ordered AlSb<sub>0.125</sub>As<sub>0.875</sub> [F-43m], H<sub>As</sub>, ordered alloy, 24g Wyckoff site, 4-fold Al coordination, average bond length 2.47 Å by r2SCAN with HSE06 band edges (remark: such peaks were too low in GaN) -> peak emission energy E<sub>em</sub> for electron capture at charge +2 (if radiative) 0.49 eV
a bilayer of GaSe-type GaInS2 (S-Ga-In-S from the bottom) on ZrS2 with its upper layer shifted 1/6 of the cell's long diagonal from AbC CaaC stacking, sites lettered from the bottom, anions in capitals, strained to a common lattice, AbC AbbA is at 1/3 by r2SCAN+rVV10 (remark: not checked against measurements) -> energy relative to AbC AbbA stacking 47.84 meV per unit cell, interlayer gap Δz between the interfacial atomic planes 3.417 angstrom, potential step (top vacuum minus bottom vacuum) -328.8 mV
zincblende cadmium telluride [F-43m], Ru<sub>Cd</sub>, total spin moment of 0 μB in the +2 charge state and 1 μB in the +1 charge state by hybrid DFT (HSE06) (remark: such values missed their lab check) -> full width at half maximum of the emission band at 0 K for electron capture at charge +2 0.12 eV
wurtzite AlN [P63mc], Ge on Al's site next to a vacancy of N, charge +1, spin 1/2, about Cs symmetry, nucleus: Al with 3 N at 1.86 to 1.89 Å, 3.11 Å from the atom with the most spin, mean of 2 alike by hybrid DFT (HSE06) (remark: the isotropic part lacks core polarization) -> smallest-magnitude principal value of the ²⁷Al hyperfine tensor 98.7 MHz, ²⁷Al principal hyperfine constant A<sub>ii</sub> (middle in magnitude) 101 MHz, largest-magnitude principal value of the ²⁷Al hyperfine tensor 130 MHz
defective rutile TiO<sub>2</sub> with 2 Ti substituted by W and 1 additional Ti atom removed in a cell of 16 formula units, lowest arrangement found, stress-free, space group Fmmm by r2SCAN+rVV10 (remark: not checked against measurements) -> average bond length d<sub>av</sub> of Ti 1.951 angstrom, shortest Ti–ligand distance 1.806 angstrom, ECN of Ti 5.9, largest deviation of Ti from its ideal lattice site 0.08 angstrom, average bond length d<sub>av</sub> of W 1.878 angstrom, shortest W–ligand distance 1.772 angstrom
diniobium nitride [P-31m], Pd<sub>Nb</sub> by optB86b-vdW on r2SCAN geometries (remark: not checked against measurements) -> defect formation energy of dissolved Pd, chemical potentials fixed by bulk Pd and bulk Nb 2.32 eV
otherwise hydrogen-covered germanium (001)-(2×1) surface, reaction Br* + H* → HBr(g) (recombinative desorption) at neighbouring atoms of two dimers in one row (Ge-Br and Sn-H), 2.56 nm² slab cell by transition-state theory on r2SCAN+rVV10 (remark: this method missed its lab check on barriers; the products lie above the transition state; the saddle may be that of another motion) -> log10 of the rate constant in s⁻¹ at 300 °C -1.4, log10 of the rate constant in s⁻¹ at 400 °C 0.9, log10 of the rate constant in s⁻¹ at 500 °C 2.6
alpha-quartz silica, Zr<sub>Si</sub>–S<sub>O</sub> pair, global-minimum configuration found for each charge state by DD-r2SCAN (remark: not checked against measurements) -> relaxation volume of the defect with charge 0 42.5 Å³, rate of change of formation energy with (001) in-plane biaxial tensile strain at charge 0 -182 meV/%, strain derivative of the defect formation energy for uniaxial stress along [100] (tensile strain positive), charge state 0, minimum over defect orientations -125 meV/%, dE_f/dε for uniaxial stress ∥ [100] (ε > 0 in tension, q = 0, max. over orientations) 12 meV/%
diamond-cubic germanium [Fd-3m], V<sub>Ge</sub>–Bi<sub>Ge</sub> pair, at the measured lattice, charge -2, spin 1/2, about Cs symmetry, nucleus: Ge with 3 Ge at 2.47 to 2.52 Å, with the most spin, mean of 2 alike by r2SCAN on HSE06 geometries (remark: probably depends on the cell's size; sensitive to the k-mesh; the isotropic part lacks core polarization) -> isotropic component of the germanium-73 hyperfine tensor -120 MHz, ⁷³Ge dipolar hyperfine constant T (A∥ = a<sub>iso</sub> + 2T) -6.56 MHz
a stack of MoSe2, WSe2 and WSe2 (bottom to top) in AbA BcB AbA stacking, sites lettered from the bottom, anions in capitals, strained to a common lattice by optB86b-vdW (remark: not checked against measurements; sensitive to the choice of valence shells) -> interlayer binding energy per van der Waals gap 24.74 meV Å⁻²
intermediate in the aqueous cleavage of the Si-O bond of Si-OH at a corner of the cube Si8O12, whose other corners bear H (a cluster model of SiO2) by OH⁻, 3 further explicit waters, etchant at 1 mol/L, associative path; at this point: adduct by B3LYP-D4/C-PCM -> Si(central)–O(leaving) bond length 1.692 angstrom
5-atom copper nucleus on the clean monoclinic WO<sub>3</sub>(001) surface, lowest-energy isomer identified, without surface reaction by DFT (PBEsol) (remark: the same calculation in r2SCAN+rVV10 missed its lab check) -> energy per atom to break the cluster up completely into isolated adatoms on the surface -0.47 eV, binding energy of one atom to the rest of the adsorbed cluster, relative to an isolated adatom (positive if bound) -0.71 eV, formation energy per atom relative to the bulk metal 1.01 eV, mean adsorption energy per atom relative to free atoms (positive = exothermic) 3.07 eV, energy to split into supported clusters of 3 and 2 atoms -0.18 eV
amorphous InGaZnO4, O atom (neighbours Ga at 2.01 Å (which has 5 O), Ga at 2.02 Å (6 O), In at 2.15 Å (6 O), Zn at 2.18 Å (4 O); 2.83 Å from the defect) at an O vacancy holding one H (charge 0; as H on metal; the missing O was bonded to 1 In, 1 Ga and 1 Zn; nearest metals Ga at 1.9 Å, Zn at 1.9 Å, In at 2.5 Å, Ga at 2.6 Å and In at 2.9 Å) by LAK on r2SCAN geometries (remark: a learned potential made the glass; it may ionize in a larger cell; this form is never the stable one in HSE06) -> s-orbital spin population in the atom's PAW sphere 0.007 electrons, α minus β p-electron population in the atom's PAW sphere 0.054 electrons
4H-SiC(000-1) with every top-layer C atom bearing a single H, etch step (*Si)3CH + OH(g) → (*Si)3C• + H2O(g) (OH• taking H), lateral cell area of 0.98 nm² by RPBE//r2SCAN+rVV10 (remark: not checked against measurements; on the hexagonally stacked one of this polytype's two terraces) -> reaction energy ΔE = E(separated products) − E(separated reactants) -0.97 eV, energy of the adsorbed products relative to the separated reactants, before desorption -1.05 eV, desorption energy of the volatile product 0.08 eV
rock-salt MgO with 2 Y in place of Mg and 1 vacant Mg site in a 16 f.u. cell, stress-free C2 cell, most stable ordering found, pseudocubic frame with a ≤ b ≤ c by DFT (LDA) (remark: the same calculation in r2SCAN+rVV10 missed its lab check) -> soft-mode frequency ω<sub>s</sub> in the a direction 299 cm-1, ω<sub>soft</sub> (E ∥ b) 292 cm-1, c-axis soft-mode frequency 292 cm-1, soft-mode fraction of the ionic dielectric constant along a 0.12, proportion of the ionic dielectric response along b arising from the soft phonon 0.12, fractional soft-mode contribution to ε<sub>ion</sub> along c 0.12
SiCl<sub>3</sub>* on O-precovered Ni-terminated δ-Ni<sub>2</sub>Si(100) (cell axes ordered b < a < c, 7.6 O per nm²), simulation cell of 1.05 nm² in the surface plane by optB88-vdW//rev-vdW-DF2 (remark: the same calculation in rev-vdW-DF2 missed its lab check on clean surfaces; the surface itself rearranges; the layer rearranges into a higher form than its reference, and a lower one may exist; the layer has a lower arrangement that the search missed; may include a further rebuilding of the surface) -> ΔE<sub>f</sub> (vs. HCl(g), SiH<sub>4</sub>(g), H<sub>2</sub>(g)) -3.78 eV, ΔE<sub>ads</sub> relative to the clean surface (positive = weaker adsorption) 0.26 eV
Hf<sub>2</sub>Si<sub>2</sub>O<sub>5</sub>N<sub>2</sub> in non-crystalline form, reaction Si-N + H2 → Si-H + H-N of one molecule with one Si-N bond, at one 1.68 Å bond picked as typical, with the attacked Si bonded to 2 O and 2 N, and the leaving N to 2 Si and 1 Hf at angles of 126° and 134° to the bond by PBE0-D3(BJ) on r2SCAN+rVV10 geometries (remark: the same calculation in r2SCAN+rVV10 missed its lab check on reaction energies; a learned potential made the glass; the search is unsure in glasses with a metal; the attacked bond doesn't fully break) -> energy of reaction from the separated gas molecule and glass, negative when energetically favored 1.34 eV
amorphous GaZnO_x (Ga/Zn = 1/5), O atom (bonded to 4 Zn at 1.93 to 2.01 Å), melt-quench model no. 7, without defects by HSE06 on r2SCAN geometries (remark: such values missed their lab check; a learned potential made the glass) -> ¹⁷O quadrupole coupling constant (C_Q) -2.90 MHz
MoHCp2 adsorbed on Si-terminated Mo5Si3(110) by r2SCAN+rVV10//rev-vdW-DF2 (remark: the same calculation in rev-vdW-DF2 missed its lab check) -> reaction energy of formation from solid molybdenum, gaseous CH<sub>4</sub> and gaseous H<sub>2</sub> 11.16 eV
second intermediate (INT2) in Si-N bond cleavage by HF<sub>2</sub>⁻(aq) in silicon nitride represented by the cluster SiF<sub>3</sub>-N(SiH<sub>3</sub>)<sub>2</sub>, no further explicit waters, etchant at 1 mol/L, associative path; at this point: adduct by B3LYP-D4/C-PCM -> Si(central)–N(leaving) bond length 2.038 angstrom
SiO<sub>2</sub> on InGaZnO<sub>4</sub> (both amorphous), In atom (bonded to 4 O at 1.99 to 2.42 Å and 1 N at 2.17 Å; bonded to the added N; 0.5 Å into the amorphous SiO2 from the interface) at an O vacancy with added N (charge -1; at the interface) in a stack by r2SCAN ΔSCF on HSE06 geometries (remark: atoms' shifts narrowly missed their lab check; one small model of the interface; includes a wider rearrangement of the stack; includes this model's interface dipole) -> In 3d binding energy shift relative to the average inside the defect-free amorphous InGaZnO<sub>4</sub> 0.27 eV
InAs (F-43m) with Ca replacing 1.56% of the In atoms (2.8×10²⁰ cm⁻³), periodic impurity array (q = 0), undoped r2SCAN+rVV10 latt. params., w/o SOC by TASK on r2SCAN geometries (remark: not checked against measurements) -> hole Fermi energy (E<sub>v</sub> − E<sub>F</sub>) with the acceptors replaced by host atoms and their holes compensated by jellium 0.119 eV
elementary step SiH<sub>3</sub>CH<sub>3</sub>* → CH<sub>3</sub>* + SiH<sub>3</sub>* over the Si termination of CoSi<sub>2</sub>(111) in the presence of preadsorbed cobalt (5.4 atoms/nm²), simulation cell of 1.12 nm² in the surface plane by harmonic transition-state theory on optB88-vdW//rev-vdW-DF2 (remark: the same calculation in rev-vdW-DF2 missed its lab check on clean surfaces' barriers; the program warned about an electronic state; only an estimate, as no saddle converged) -> log10(k<sub>rev</sub>/s⁻¹) at 300 °C, per site at unit coverages 3.1
zirconium at the coincidence-lattice interface of copper (111) with the aluminum-terminated (0001) face of α-phase Al<sub>2</sub>O<sub>3</sub>, substitution at the most compressed Cu site, coverage one solute per 0.72 nm², 13 and 4 surface cells matched, relative rotation 13.9°, Al<sub>2</sub>O<sub>3</sub> strained -4.2% and -4.2% by DFT (r2SCAN) (remark: not checked against measurements; an idealized interface, with no sites tried inside the Al2O3; the cell's two interfaces act on each other across the thin layer) -> ΔE<sub>seg</sub> (bulk Cu substitutional reference, negative = exothermic segregation) -2.04 eV